At the Boltzmann equation in PET-OMat, on a structure that the potential relaxed and DFT didn't level, PbCu2Ge2O7 in Cmcm (temperature: 300) shows an average lattice thermal conductivity at 300 K from the Boltzmann transport equation with a machine-learned potential of 1.86 W m-1 K-1, a phonon thermal conductivity in the direction of highest conductivity at 300 K from Boltzmann transport calculations with an ML potential of 2.19 W m-1 K-1, a phonon thermal conductivity κ<sub>ph</sub> in the direction where it is lowest, from the Boltzmann equation with an ML potential at 300 K of 1.34 W m-1 K-1, a ratio of maximum to minimum directional lattice thermal conductivity at 300 K from the Boltzmann transport equation with a machine learning interatomic potential of 1.63, an average isotopically pure lattice thermal conductivity at 300 K (BTE, machine-learning potential) of 1.87 W m-1 K-1 and a mean frequency-normalised phonon linewidth at 300 K from MLIP-based Boltzmann transport of 3.39 %.

At the Boltzmann equation in PET-OMat, on a structure that the potential relaxed and DFT didn't level, Mg4VO5 in R-3m (temperature: 300) (remark: without scattering by spins) shows an average lattice thermal conductivity at 300 K from the Boltzmann transport equation with a machine-learned potential of 20.33 W m-1 K-1, a phonon thermal conductivity in the direction of highest conductivity at 300 K from Boltzmann transport calculations with an ML potential of 22.77 W m-1 K-1, a phonon thermal conductivity κ<sub>ph</sub> in the direction where it is lowest, from the Boltzmann equation with an ML potential at 300 K of 15.47 W m-1 K-1, a ratio of maximum to minimum directional lattice thermal conductivity at 300 K from the Boltzmann transport equation with a machine learning interatomic potential of 1.47, an average isotopically pure lattice thermal conductivity at 300 K (BTE, machine-learning potential) of 21.68 W m-1 K-1 and a κ<sub>L</sub> along a at 300 K (MLIP, BTE) of 22.77 W m-1 K-1.